DFT results

| formula | symmetry | case | functional | κL [W/m·K] | kL (no isotope scattering) [W/m·K] | lattice contribution to the thermal conductivity with 100 nm grains [W/m·K] | lattice thermal diffusivity [mm²/s] | isochoric heat capacity Cv [MJ/(m³ K)] | anharmonic linewidth/frequency (heat-capacity-weighted, %) |
|---|---|---|---|---|---|---|---|---|---|
| CuNbO₃ | P2₁/c | at a temperature of 300 K | r2SCAN meta-GGA | 3.3 | 3.3 | 2.9 | 1.1 | 3.00 | 3.7 |